Simulation summary

crystal	system	functional	remark	quadrupole coupling C_Q of ¹⁷O [MHz]
amorphous InGaZnO4	O atom (bonded to 1 In and 3 Ga; to 1 In and 2 Ga without the defect; 2.83 Å from the defect) at interstitial H (charge -1; as a hydroxyl; nearest metals Ga at 2.5 Å, In at 2.7 Å, In at 2.9 Å, In at 2.9 Å and Zn at 3.0 Å)	LAK on r2SCAN geometries	such values missed their lab check; a learned potential made the glass; it may ionize in a larger cell; metals trap two of the electrons, and in HSE06 such forms are almost never as stable as charge +1; includes a lasting rearrangement of the glass	-2.90